Q: What does r2SCAN meta-GGA give for a dilute Hf solute in Ta4CN (space group C2/m)?
A: The heat of solution of Hf is -1.06 eV, the heat of solution of Hf at saturation is 0.06 eV and the change of volume by one atom of Hf is 2.3 Å³.

Q: What does r2SCAN meta-GGA give for a dilute Hf solute in W2C (space group Pbcn)?
A: The heat of solution of Hf is -1.50 eV, the heat of solution of Hf at saturation is 0.31 eV and the change of volume by one atom of Hf is 3.8 Å³.

Task: estimate the r2SCAN meta-GGA result for dilute-limit Hf incorporation in TiTa3C4 (space group No. 221).
Answer: heat of solution of Hf -2.20 eV, heat of solution of Hf at saturation 0.12 eV and change of volume by one atom of Hf 4.0 Å³